DFT results

[rev-vdW-DF2] CH3N(CH3)CHCHN(CH3)CH3 adsorbed on Ni-terminated δ-Ni2Si(100) (axes b < a < c): shortest N–Ni bond length between adsorbate and surface = 2.08 Å, shortest C–Ni bond length between adsorbate and surface = 2.05 Å, longest carbon-nitrogen bond length in the adsorbate = 1.49 Å, internal C-C bond length of the adsorbate = 1.42 Å, C-H bond length of the adsorbed species = 1.14 Å
[rev-vdW-DF2] O-covered (10.7 atoms/nm²), Al/Ni-terminated NiAl(110) surface with one N adatom added, slab area 0.94 × 10⁻¹⁴ cm² per cell (remark: the surface itself rearranges): shortest N–Ni bond length between adsorbate and surface = 1.88 Å, shortest N–Al bond length between adsorbate and surface = 1.88 Å
[r2SCAN+rVV10] N2/NiSi(010), clean surface, Pnma setting (b shortest), molecular adsorption, coverage 0.89 nm⁻² (remark: the thin slab distorts; the surface is metastable, as it has a lower form): shortest bond from adsorbate N to surface Ni = 1.87 Å, largest adsorption-induced change in N-N bond length = 0.012 Å
[rev-vdW-DF2] Me-amd adsorbed on Ni(111), Me-amd: N,N'-dimethylacetamidinate: shortest N–Ni bond length between adsorbate and surface = 1.91 Å, longest carbon-nitrogen bond length in the adsorbate = 1.47 Å, internal C-C bond length of the adsorbate = 1.50 Å